Computed values

1. PdNi2InSb (space group P3m1): HSE12 lowest optical phonon at the zone centre (negative if imaginary) 91.36 cm⁻¹
2. CuPbF6 (space group R-3): PBEsol bulk modulus 16 GPa
3. In3Ga2AlAs6 (space group P3m1): HSE12s calculated smallest direct gap 0.815 eV
4. SrAg2Al3 (space group P6/mmm): PET-MAD-S 1.6 (machine-learned potential) lowest optical phonon at the zone centre (negative if imaginary) 91.88 cm⁻¹
5. CdTe5 (space group P2/m): MS1 volume 30.9 Å³/atom
6. Nb3CuAu2Zn6 (space group Cmmm): PBEsol volume 15.0 Å³/atom
7. K3NaCu2As2 (space group Pm): optB88-vdW formation energy -0.43 eV/atom
8. Mo3As2P (space group R32): PET-OMAD-S (machine-learned potential) transverse speed of sound in a polycrystal 3.340 km/s, elastic Debye temperature 447.9 K